Computed values

Ba2Mg3In4Al (C222), Zn dopant on a Mg site (Zn_Mg) (4-fold site), substitution level 1/9
functional: r²SCAN
density of states within about 0.4 eV of the Fermi level: 0.417 states/eV per atom

CaRuBi2O8 (P2/m), neutral Bi-site vacancy (V_Bi), calculated in a cell of 24 atoms
functional: GGA-PBEsol
density of states within about 0.4 eV of the Fermi level: 0.347 states/eV per atom

SrAgSi (I-4m2), Pd dopant on an Ag site (Pd_Ag), substitution level 1/10
functional: HSE06
density of states within about 0.4 eV of the Fermi level: 0.469 states/eV per atom

V2Mn3Al (P4/mmm), Ti dopant on a Mn site (Ti_Mn) (next to 6 Mn and 8 V), substitution level 1/12
functional: r²SCAN
remark: doubtful
density of states within about 0.4 eV of the Fermi level: 0.640 states/eV per atom
spin polarisation near the Fermi level: -29.04 %
net spin moment of the cell: 6.506 μB
largest spin moment on one atom: 2.251 μB

Hf2WTiC4 (R3m), neutral Ti-on-W antisite, 32-atom cell
functional: GGA-PBEsol
density of states within about 0.4 eV of the Fermi level: 0.237 states/eV per atom

La3Pt2Cu2Ge4 (Immm), neutral native La interstitial (La_i), calculated in a cell of 33 atoms
functional: r²SCAN
density of states within about 0.4 eV of the Fermi level: 0.496 states/eV per atom

HfRh2Zn (Fm-3m), Pt dopant on a Rh site (Pt_Rh), substitution level 1/16
functional: HSE06
density of states within about 0.4 eV of the Fermi level: 0.245 states/eV per atom

MgHf12In3 (P4/mmm)
functional: HSE06
density of states within about 0.4 eV of the Fermi level: 0.685 states/eV per atom

LaAg8Zn4 (C2/m), neutral Ag-on-Zn antisite (Ag_Zn), calculated in a cell of 26 atoms
functional: HISS
density of states within about 0.4 eV of the Fermi level: 0.328 states/eV per atom

Pd5Au2Sb (C2/m)
functional: HSE12s
density of states within about 0.4 eV of the Fermi level: 0.302 states/eV per atom

IrRh4Al5 (P4/mmm), neutral Al vacancy (site 2 of 3), 40-atom cell
functional: HSE06
density of states within about 0.4 eV of the Fermi level: 0.137 states/eV per atom

In5N2PAs2 (Imm2), neutral N vacancy, 30-atom cell
functional: vdW-DF2
density of states within about 0.4 eV of the Fermi level: 0.167 states/eV per atom